First-principles data

Calculations on Cs1 I1 O3 (space group R3m) with r²SCAN, static, by perturbation theory yield a static powder SHG coefficient of 5.74 pm/V and a static SHG d_max (parallel polarizations) of 7.77 pm/V.
Calculations on CsAlS₂ (cesium aluminum sulfide) (space group P-43m) with r²SCAN, static, by perturbation theory yield a static powder SHG coefficient of 2.14 pm/V and a static SHG d_max (parallel polarizations) of 2.92 pm/V.
Calculations on Li2 O3 Si1 (space group C222₁) with r²SCAN, static, by perturbation theory yield a static powder SHG coefficient of 0.22 pm/V and a static SHG d_max (parallel polarizations) of 0.30 pm/V.
With r²SCAN, static, by perturbation theory, we obtain for LiZn₂AlS₄ (lithium zinc aluminum sulfide) (space group I-42m) a static powder SHG coefficient of 5.36 pm/V and a static SHG d_max (parallel polarizations) of 7.33 pm/V.